First-principles data

When a neutral In vacancy defect (Vac_In) in ordered In0.5Ga0.5S (space group R3m) (calculated in a cell of 28 atoms) is calculated with PBE+D3(BJ) (remark: doubtful), the net magnetic moment of the simulation cell (spin only) is 0.259 μB and the max. atomic spin moment ms is 0.070 μB.

When Sb on the W site (Sb_W) (next to 6 Se) in a sheet of ordered WSe1.75S0.25 (with 8.33% antimony) is calculated with DFT (PBEsol) (remark: doubtful), the net magnetic moment of the simulation cell (spin only) is 0.997 μB and the max. atomic spin moment ms is 0.083 μB.

When F substituting for S (next to 3 Hf) in HfSnS2Se2 (space group P3m1) (1 in 8) is calculated with r2SCAN+D3(BJ) (remark: doubtful), the net magnetic moment of the simulation cell (spin only) is 0.250 μB and the max. atomic spin moment ms is 0.024 μB.

We ran DFT (PBE) on P substituting for O (3-fold site) in SnSiO4 (space group Cmmm) (1 in 16) and found that its net magnetic moment of the simulation cell (spin only) is 1 μB and its max. atomic spin moment ms is 0.346 μB.

We ran DFT (LDA) on N on the O site (N_O) (site 2 of 7) in orthorhombic lanthanum dititanate (space group Cmc21) (with 3.57% nitrogen) and found that its net magnetic moment of the simulation cell (spin only) is 1 μB and its max. atomic spin moment ms is 0.781 μB.

When a neutral Al vacancy defect (Vac_Al) (next to 1 As and 3 Sb) in Al3PAsSb (space group P3m1) (calculated in a cell of 24 atoms) is calculated with DFT (r2SCAN) (remark: doubtful), the net magnetic moment of the simulation cell (spin only) is 0.000 μB and the max. atomic spin moment ms is 0.000 μB.

When a neutral Br interstitial (Br_i) in SiS2-type beryllium bromide (calculated in a cell of 30 atoms) is calculated with PBE+D3(BJ), the net magnetic moment of the simulation cell (spin only) is 1 μB and the max. atomic spin moment ms is 0.340 μB.

When a neutral Ge vacancy defect (Vac_Ge) (site 2 of 2) in ordered Mg0.5Zn0.5Ge2O5 (space group Amm2) (calculated in a cell of 48 atoms) is calculated with DFT (PBE), the net magnetic moment of the simulation cell (spin only) is 2 μB and the max. atomic spin moment ms is 0.822 μB.

We ran DFT (PBE) on a neutral N vacancy (site 1 of 2) in orthorhombic MgSiN2 (space group Pna21) (32-atom cell) and found that its net magnetic moment of the simulation cell (spin only) is 0.999 μB and its max. atomic spin moment ms is 0.140 μB.

When P on the S site (P_S) (6-fold site) in a sheet of GeBi2S2Te2 (sublattice concentration 1/8) is calculated with DFT (PBEsol) (remark: doubtful: the moment doesn't fit the electron count, so bands are partly filled on this k-mesh), the net magnetic moment of the simulation cell (spin only) is 0.771 μB and the max. atomic spin moment ms is 0.045 μB.

When a neutral Zn vacancy defect (Vac_Zn) in spinel zinc indate (calculated in a cell of 28 atoms) is calculated with DFT (PBE), the net magnetic moment of the simulation cell (spin only) is 1.997 μB and the max. atomic spin moment ms is 0.362 μB.

We ran DFT (PBE) on a neutral C vacancy defect (Vac_C) (next to 2 C) in GeC3 (space group P-4m2) (calculated in a cell of 32 atoms) (remark: doubtful: the moment doesn't fit the electron count, so bands are partly filled on this k-mesh) and found that its net magnetic moment of the simulation cell (spin only) is 1.006 μB and its max. atomic spin moment ms is 0.101 μB.

When a neutral Ca vacancy defect (Vac_Ca) in scheelite-type calcium selenate (calculated in a cell of 24 atoms) is calculated with PBE+D4, the net magnetic moment of the simulation cell (spin only) is 2 μB and the max. atomic spin moment ms is 0.258 μB.

We ran DFT (PBE) on Al substituting for Ni in ilmenite NiTiO3 (space group R-3) (1 in 8) and found that its net magnetic moment of the simulation cell (spin only) is 13 μB and its max. atomic spin moment ms is 1.456 μB.

When Ag on the Zn site (Ag_Zn) (site 3 of 3) in ordered Mg0.4Zn0.6O (space group Cm) (sublattice concentration 1/9) is calculated with PBEsol+D3(BJ) (remark: doubtful: the moment doesn't fit the electron count, so bands are partly filled on this k-mesh), the net magnetic moment of the simulation cell (spin only) is 0.750 μB and the max. atomic spin moment ms is 0.211 μB.

We ran DFT (PBE) on a neutral Se-on-W antisite (next to 6 Se) in W2SSe3 (space group P3m1) (24-atom cell) and found that its net magnetic moment of the simulation cell (spin only) is 0.000 μB and its max. atomic spin moment ms is 0.000 μB.

We ran DFT (r2SCAN) on Sb on the Cd site (Sb_Cd) (site 3 of 4) in Cd6SSe5 (space group R3) (sublattice concentration 1/12) (remark: doubtful: the moment doesn't fit the electron count, so bands are partly filled on this k-mesh) and found that its net magnetic moment of the simulation cell (spin only) is 0.778 μB and its max. atomic spin moment ms is 0.195 μB.

When a neutral Sb vacancy defect (Vac_Sb) in PbSb2O6-type strontium metaantimonate (calculated in a cell of 27 atoms) is calculated with DFT (PBE), the net magnetic moment of the simulation cell (spin only) is 5 μB and the max. atomic spin moment ms is 0.574 μB.

When C on the N site (C_N) (next to 1 P) in TiPN3 (space group Amm2) (sublattice concentration 1/18) is calculated with DFT (PBE), the net magnetic moment of the simulation cell (spin only) is 1 μB and the max. atomic spin moment ms is 0.242 μB.

We ran DFT (PBEsol) on Y on the Ba site (Y_Ba) in fluorite-type barium chloride (sublattice concentration 1/8) and found that its net magnetic moment of the simulation cell (spin only) is 0.926 μB and its max. atomic spin moment ms is 0.417 μB.

When As on the Se site (As_Se) (site 2 of 4) in ordered GaTe0.5Se0.5 (space group P3m1) (with 25% arsenic) is calculated with r2SCAN+D4 (remark: doubtful), the net magnetic moment of the simulation cell (spin only) is 0.143 μB and the max. atomic spin moment ms is 0.054 μB.

When Zn substituting for Ga (6-fold site) in α-Ga4GeO8 (space group C2/m) (1 in 8) is calculated with DFT (PBEsol), the net magnetic moment of the simulation cell (spin only) is 1 μB and the max. atomic spin moment ms is 0.115 μB.

When a neutral In vacancy defect (Vac_In) in ordered ScIn0.5Al0.5O3 (space group R3) (calculated in a cell of 40 atoms) is calculated with DFT (PBEsol), the net magnetic moment of the simulation cell (spin only) is 3 μB and the max. atomic spin moment ms is 0.454 μB.

When a neutral S vacancy (site 2 of 5) in Hf3Zr2S10 (space group P-3m1) (45-atom cell) is calculated with PBE+D3(BJ) (remark: doubtful: the moment doesn't fit the electron count, so bands are partly filled on this k-mesh), the net magnetic moment of the simulation cell (spin only) is 1.565 μB and the max. atomic spin moment ms is 0.277 μB.

When P substituting for Se (site 1 of 3) in Hf2SnSe6 (space group P-3m1) (1 in 24) is calculated with DFT (LDA) (remark: doubtful), the net magnetic moment of the simulation cell (spin only) is 0.332 μB and the max. atomic spin moment ms is 0.025 μB.

We ran optB88-vdW on N substituting for O (4-fold site) in monoclinic HfO2 (space group P21/c) (12.5% N) and found that its net magnetic moment of the simulation cell (spin only) is 1 μB and its max. atomic spin moment ms is 0.583 μB.

When Ge on the Sb site (Ge_Sb) (site 5 of 5) in BiSb5Te6 (space group P3m1) (with 20% germanium) is calculated with revPBE+D3(BJ) (remark: doubtful), the net magnetic moment of the simulation cell (spin only) is 0.185 μB and the max. atomic spin moment ms is 0.050 μB.

When H substituting for O in β-cristobalite SiO2 (space group I-42d) (1 in 16) is calculated with DFT (PBEsol), the net magnetic moment of the simulation cell (spin only) is 1.001 μB and the max. atomic spin moment ms is 0.189 μB.

We ran DFT (PBE) on O on the N site (O_N) (site 2 of 2) in beta-silicon nitride (sublattice concentration 1/16) (remark: doubtful) and found that its net magnetic moment of the simulation cell (spin only) is 0.111 μB and its max. atomic spin moment ms is 0.006 μB.

When a neutral Zn vacancy defect (Vac_Zn) in ordered Mg0.5Zn0.5SnO3 (space group R3) (calculated in a cell of 40 atoms) is calculated with DFT (LDA), the net magnetic moment of the simulation cell (spin only) is 2 μB and the max. atomic spin moment ms is 0.169 μB.

When a neutral Mn vacancy defect (Vac_Mn) in NiMnF4 (space group Cmmm) (calculated in a cell of 24 atoms) is calculated with DFT (PBEsol), the net magnetic moment of the simulation cell (spin only) is 5 μB and the max. atomic spin moment ms is 3.922 μB.

When Cd substituting for Ga in In2GaAlN4 (space group I-4) (1 in 4) is calculated with DFT (r2SCAN) (remark: doubtful), the net magnetic moment of the simulation cell (spin only) is 0.335 μB and the max. atomic spin moment ms is 0.068 μB.